Simulation summary

transition state for conversion of W(CH$_{3}$O)$_{2}$Br$_{3}$ and CH$_{3}$OH into W(CH$_{3}$O)$_{3}$Br$_{2}$ and HBr by homogeneous vapor-phase protonolysis, S = 1/2 pathway
functional: ωB97X-D3(BJ)
r(W–Br) for the bond being broken: 2.88 angstrom
Mayer bond order (MBO) of the W–Br bond being broken: 0.31
r(H–O) for the bond being broken: 2.02 angstrom
Mayer bond order (MBO) of the H–O bond being broken: 0.04
length of the developing tungsten–oxygen bond: 1.94 angstrom
Mayer bond order (MBO) of the W–O bond being formed: 0.94

precursor complex in the gas-phase ligand metathesis of WBr5 with SiH(CH3)3 giving WHBr4 and SiBr(CH3)3, doublet spin state
functional: ωB97X-D3(BJ)
W–Br distance (bond broken in the reaction): 2.45 angstrom
Mayer bond order of the W–Br bond broken in the reaction: 1.08
Si–H distance (bond broken in the reaction): 1.53 angstrom
Mayer bond order of the Si–H bond broken in the reaction: 0.54
W–H distance (bond formed in the reaction): 1.90 angstrom
W-H MBO (bond formed on reaction): 0.30